Computed values

Compound  Space group  Theory  Result
Sr2NbN3  C2/c  DFT-r2SCAN  Nb-site V_zz -5.49 ×10²¹ V/m²; EFG asymmetry (Nb) 0.51; magnitude of e²qQ/h at the Nb site 42.5 MHz; Nb NQR frequency ν_NQR (highest line) 6.93 MHz
ZrNiPd  C2/m  DFT-r2SCAN  Fermi-level density of states 0.64 per eV per atom
Ca2IrSi  Amm2  DFT-r2SCAN  ε′(633 nm) -5.7; imaginary dielectric function ε_2(633 nm) 19
CrRhPd2  P4/mmm  DFT-r2SCAN  ρλ along the worst axis 7.15 ×10⁻¹⁶ Ω m²